According to LAK on r2SCAN geometries, an O atom (bonded to 2 Ga and 1 Zn at 1.88 to 1.94 Å) in amorphous form of InGaZnO4 (melt-quench model no. 3, without defects) (remark: such values missed their lab check; a learned potential made the glass) has a ¹⁷O NMR quadrupolar coupling parameter C_Q of 4.92 MHz. According to PBE0-D3(BJ)//ωB97X-D3(BJ), gaseous SiHCl2Br (name: bromodichlorosilane) (remark: not checked against measurements) has an electron affinity E(optimized neutral) − E(optimized anion) of 0.78 eV and an anion vertical electron detachment energy (VEDE) of 2.75 eV. According to r2SCAN+rVV10, a loss peak (mostly the C-H stretch of CH3 bonded to N; the 2nd highest in wavenumber of 3 such) in the infrared difference spectrum (after less before, reacting groups only, field normal to the surface, 20 cm-1 line width) of the step NMe2* + H* → HNMe2 (earlier: HNMe2 dissociates at a bond to H) on clean Ru(0001) surface (1.0 nm² surface cell) (remark: such values missed their lab check in r2SCAN+rVV10; the product may have lower forms) has an ω_harm of 2804 1/cm. According to ωB97M-V//ωB97X-D3(BJ), the gas-phase dissociative ionization e⁻ + GaCl3(py) → GaCl2(py) + Cl⁺ + 2 e⁻ (py: pyridine) (remark: not checked against measurements) has a reaction threshold energy from thermochemistry at 0 K of 17.49 eV. According to ωB97M-V/SMD//B3LYP-D4 with no outer waters, the [TeO2(OH)4]²⁻ anion in water (geometry: octahedral, multiplicity: 1) has a HOMO energy level (E_HOMO) of -9.792 eV, an E(LUMO) (may correspond to a diffuse state) of 0.399 eV, a ΔG_solv (implicit solvent) of -958.2 kJ mol⁻¹ and a magnitude of the dipole moment with the center of mass as origin of 7.46 D. According to rev-vdW-DF2//r2SCAN+rVV10, the reaction SiH2Cl2(g) + H* → SiH2Cl* + HCl(g) (exchange with a surface group; the two bonds swap partners) at a surface Ge atom on H-covered Ge(110) (1.36 nm² supercell) (remark: not checked against measurements) has an activation energy from the adsorbed state of 2.00 eV, a TS energy vs. separated reactants of 1.74 eV, a reverse barrier from the adsorbed products of 1.38 eV and an overall barrier height, largest energy difference between any state and a later, higher one, counting desorption of 2.00 eV. According to PBEsol, the band of the O-H stretch of OH bonded to Si (2 modes per cell) on amorphous SiO2 surface carrying 4.1 × 10¹⁴ OH/cm² (1.5 nm² surface cell) (remark: not checked against measurements; one small patch, and a learned potential made the glass; rough, from few k-points) has a total in-plane IR intensity per cell (both components added) of 150 km/mol. According to scalar-relativistic r2SCAN, an isolated pair of neutral Sc and In atoms (lowest electronic state found, the interaction energy over the bare nuclei's repulsion) (remark: not checked against measurements) has a screening function at r = 2.2 Å of 7.33e-05, a screening function at r = 2.4 Å of -0.000111 and a screening function at r = 2.6 Å of -0.000215. At the HSE06 on r2SCAN geometries level, a Ga atom (bonded to 4 O at 1.81 to 1.88 Å) in amorphous Ga-Zn oxide (Ga:Zn = 2:1) (defect-free, quenched sample 2) (remark: such values missed their lab check; a learned potential made the glass) shows a gallium-71 quadrupolar coupling C_Q of -15.3 MHz. At the transition-state theory on ωB97M-V//r2SCAN+rVV10 level, tetrakis(tert-butoxo)hafnium adsorbed on a full inhibitor layer of trimethoxy(propyl)silane (bound by Si(nPr)(OMe)3 + H* → SiC5H13O2* + CH4O; 2.5 per nm²) on non-crystalline HfO2 with 6.7 surface OH groups per square nanometer (A = 1.19 nm², P = 10 Pa) (remark: not checked against measurements; crowded by its periodic images; one patch of a glass that a learned potential made; with estimated vibrations) shows a log₁₀ of the equilibrium fractional surface coverage of the undissociated molecule at 250 °C, reactions excluded of -7.8. According to HISS, an O vacancy with added SH near the a-Al2O3/a-InGaZnO4 interface (in the amorphous Al2O3, 0.6 Å away from interface 1) (remark: one site in one model; the passivant doesn't stay bonded at the defect; includes a wider rearrangement of the stack; the same calculation in HSE06 missed its lab check) has a (+3/+1) charge transition level above the VBM of amorphous InGaZnO4 of 2.17 eV. According to CCSD(T)//ωB97X-D3(BJ), the gas-phase ion-pair formation e⁻ + ZrCpH → ZrCp⁺ + H⁻ + e⁻ (remark: not checked against measurements) has a reaction threshold energy from thermochemistry at 0 K of 7.99 eV. According to LAK on r2SCAN geometries, a Zn atom (bonded to 4 O at 1.89 to 2.05 Å) (the higher in coupling of 2 such) in amorphous Ga-Zn oxide (Ga:Zn = 1:1) (defect-free, quenched sample 1) (remark: such values missed their lab check; a learned potential made the glass) has a ⁶⁷Zn quadrupolar coupling constant C_Q of 24.1 MHz. According to RPBE//PBE0-D3(BJ), the gas-phase reaction CH3Br → CH3 + Br has a ΔH_rxn at 298 K of 272.0 kJ mol⁻¹. According to PBE0-D3(BJ)//ωB97X-D3(BJ), gaseous Zr(OiPr)4 (name: tetraisopropoxozirconium) (remark: not checked against measurements; the ion is at best metastable) has an electron affinity E(optimized neutral) − E(optimized anion) of -0.45 eV and an anion vertical electron detachment energy (VEDE) of 1.11 eV. At the transition-state theory on r2SCAN on r2SCAN+rVV10 geometries level, one HF molecule in Si22C22O33H66 model of organosilicate glass (SiCOH) with a methyl-to-silicon ratio of 1 (remark: not checked against measurements; the glass is a bond-switching model; may hold only below about 10^3 Pa; uncertain by an order of magnitude or more; a real film may be far more permeable; in some cells a lower path may be missing, or one of the path's saddles is unconfirmed, so the barrier may be too low, or the top is approximate, as no saddle converged) shows a log10 permeability in mol/(m s Pa) at 25 °C (dilute-gas limit, median of 5 cells) of -14.6. At the ωB97M-V//ωB97X-D3(BJ) level, gaseous NbS (name: niobium monosulfide) (remark: not checked against measurements; spin-contaminated) shows an EA (vertical) of 1.24 eV. At the r2SCAN level, a Ga atom (bonded to 4 O; 3.93 Å from the defect) at interstitial H (charge -1; as a hydroxyl; nearest metals Ga at 2.6 Å, Ga at 2.6 Å, Ga at 2.7 Å, Ga at 2.8 Å and Ga at 2.8 Å) in In-Ga-O in the amorphous phase (In:Ga at. ratio 1:5) (remark: not checked against measurements; a learned potential made the glass; metals trap two of the electrons, and in HSE06 such forms are almost never as stable as charge +1; includes a lasting rearrangement of the glass; without the cell's charged background, about 0.2 eV higher per unit of positive charge; with the core hole its sign may differ) shows an initial-state ΔBE(Ga 1s) vs. the Ga mean in the defect-free film of -0.13 eV and an initial-state ΔBE(Ga 1s) vs. the same atom without the defect of 0.02 eV. According to ωB97M-V/SMD//B3LYP-D4, the aqueous cleavage of the Si-N bond of Si(NH2)2F-NHSiH3 (a cluster model of silicon nitride) by water (1 further explicit water, in pure water, associative path) (remark: this method missed its lab check) has a ΔG(separated reactants → product complex) at 25 °C of -54.1 kJ mol⁻¹. At the r2SCAN level, S substituting for Ti at the coincidence interface of C54 TiSi2(001) with Ti-terminated TiN(111) (1.38 nm² per solute atom, 7:19 coincidence of surface unit cells, 4.2° in-plane rotation, strain in TiN of -3.1% and -3.6%, a-axis shortest and c-axis longest) (remark: this method missed its lab check; an idealized interface, with no sites tried inside the TiN; may not be fully relaxed; the host has moments that may be an artifact; the interface was relaxed in a higher electronic state; the conductor would break within itself first) shows a free-surface minus interface segregation energy per solute atom (Rice-Wang, negative = embrittling), with the solute on the TiSi2 fracture surface of -2.21 eV and a shift in the work of separation per unit interface area due to segregation, for cleavage leaving the solute on TiSi2 of -0.26 J/m^2. At the r2SCAN+rVV10 level, the band of the symmetric P-H stretch of PH2 bonded to P (one mode per cell) at the reacting site after the step PH3(g) + H* → PH2* + H2(g) (at a surface P atom; with one H on each dimer) on H-covered In0.5Ga0.5P(001)-2×2 (1.3 nm² surface cell) (remark: the product may have lower forms) shows a d_avg of the bonds involved in the stretching mode of 1.421 Å and a Cartesian force constant of the bonded pair projected onto the bond axis of 19.8 eV/Å². According to HISS, V_O + 2 H near the a-HfO2/a-InGa3Zn2O8 interface (in the amorphous HfO2, 1.0 Å away from interface 1) (remark: one site in one model; one charge is only metastable; the same calculation in HSE06 missed its lab check) has a (+2/0) charge transition level above the VBM of amorphous InGa3Zn2O8 of 4.15 eV. At the r2SCAN+rVV10 level, a short-circuited TaN(111)/Zn0.67Mg0.33O(0001)/TaN(111) capacitor with a wurtzite film and N-terminated electrodes (single-domain ordered alloy film of 8 cation planes, less abundant cation in zigzag chains, atomically sharp contacts to rock-salt TaN strained to the film, first plane at the interface P points away from) (remark: not checked against measurements; an electrode reconstructed) shows a Bader charge averaged over the cations in cation plane 1 of 1.40 e, a Bader charge averaged over the cations in cation plane 2 of 1.40 e, a Bader charge averaged over the cations in cation plane 3 of 1.41 e, a Bader charge averaged over the cations in cation plane 4 of 1.41 e, a Bader charge averaged over the cations in cation plane 5 of 1.41 e and a Bader charge averaged over the cations in cation plane 6 of 1.41 e. According to r2SCAN+rVV10, a 4-atom Mo cluster on Cu(111) (lowest form found, unreacted with the surface) (remark: this method missed its lab check) has a per-atom dissociation energy of the supported cluster into isolated adatoms of 1.42 eV, an energy to remove one atom from the cluster as an isolated adatom of 1.87 eV, a formation energy per atom relative to the bulk metal of 2.03 eV, an E_b = (E_slab + n E_atom − E_cluster/slab)/n of 3.96 eV and a splitting energy into 2-atom + 2-atom adsorbed clusters of 1.65 eV.